Calculated properties

rutile (TiO2), Tc_Ti, charge +2, spin 1/2, about C2 symmetry, nucleus: Ti with 6 O at 1.87 to 2.04 Å, 3.04 Å from the atom with the most spin, mean of 2 alike by r2SCAN on HSE06 geometries (remark: not checked against measurements) -> quadrupole coupling eQVzz/h of ⁴⁷Ti -15.9 MHz